Task: estimate the r2SCAN on r2SCAN+rVV10 geometries result for a free-standing (110) film of 8 cation layers cut from polar orthorhombic (Pca21) ZrO2 (polar axis c, with 1 × (O replaced by NH) on each face per 37 Å² cell) (remark: not checked against measurements).
Answer: γ_surf (mean of both faces, relative to the crystal and free NH3 and H2O at 0 K) 2.2 J/m2, relative energy ΔE with the bulk m-phase (P21/c) and isolated NH3 and H2O at 0 K as reference states 679.6 meV per cation, bulk energy of the parent phase with respect to monoclinic P21/c bulk 50.0 meV per cation and reaction energy relative to the bare film per O replaced by NH, with NH3 consumed and H2O released (negative if favorable) 1.201 eV